DFT results

| Crystal | Space group | Theory | K_0 [GPa] |
|---|---|---|---|
| trigonal SbCl3 (antimony trichloride) | P-31m, #162 | LDA | 14 |